DFT results

With HSE06, we obtain for InGa₂P₂As in Imm2 a calculated direct band gap of 1.531 eV.
Calculations on β-germanium nitride (strained +1.2% in shear between [11̄00] and [112̄0]) with HSE06 yield a calculated direct band gap of 3.760 eV.
With HSE06, we obtain for CsInBr3 in Imm2 a calculated direct band gap of 3.615 eV.
With HSE06, we obtain for magnesium fluorosilicate in Fm3̄m a calculated direct band gap of 9.953 eV, a shear modulus (VRH average) of 52.07 GPa, an isotropic Young's modulus in the Voigt–Reuss–Hill (VRH) scheme of 131.9 GPa, an elastic stiffness c11 of 221.8 GPa, an elastic stiffness c12 of 30.25 GPa and an elastic stiffness c44 of 33.76 GPa.